formula	space group	case	functional	remark	surface energy [J/m2]
Ti₂HgO₅	P1̄	(100) surface	r²SCAN	-	0.43
AlP	P6₃mc	(101̄6) surface	r²SCAN+rVV10	-	1.33
IrCoGd₂B₄	Pmn2₁	(112) surface	r²SCAN+rVV10	may be polar	2.28
Ga₃Mg₅	I4/mcm	(111) surface	r²SCAN	-	0.71
CaLi₃SbO₅	P1̄	(111̄) surface	r²SCAN	-	0.87
FeAl	P4/mmm	(100) surface	r²SCAN	-	2.28
BeRuSi	Fdd2	(021) surface	r²SCAN	may be polar	2.65
NaGaGeSe4	I-4	(101) surface	r²SCAN+rVV10	perhaps lowered by a distortion	0.59
Ga₂Se₅	P2₁2₁2	(100) surface	r²SCAN	perhaps lowered by a distortion	0.20
Co₂FeSi₆	Cmcm	(111) surface, without spin polarization	r²SCAN	-	1.68
W₂TaGeSi₅	C2	(201) surface	r²SCAN	-	1.76
Ba₂LiC₃F	P4/mbm	(201) surface	r²SCAN	-	0.70
BiScTeO6	P-31c	(2-1-14) surface	r²SCAN	-	0.96
SnCu₅Th	Pnma	(111) surface	r²SCAN+rVV10	-	1.83
In₂AgNaSe₄	R3̄m	(011̄2) surface	r²SCAN+rVV10	-	0.53
Au₂SiTe₃	Cc	(111̄) surface	r²SCAN+rVV10	-	0.35
Cu3Al	Pmmn	(102) surface	r²SCAN	-	1.62
Ru₂LaSrO₆	Pmn2₁	(111) surface	r²SCAN	-	1.48
TaMo2	P-3m1	(12-31) surface	r²SCAN	-	3.18
Ta₄CN₃	Pm3̄m	(310) surface	r²SCAN	perhaps lowered by a distortion	1.65
Sr₂Si₅N₈	Cc	(110) surface	r²SCAN	-	1.67
GeSi₃	I4̄2d	(001) surface	r²SCAN	-	1.38
SnCa₄Te₅	R3̄m	(0001) surface	r²SCAN+rVV10	may be polar	1.41
HgZnGeS4	I-4	(001) surface	r²SCAN+rVV10	-	0.52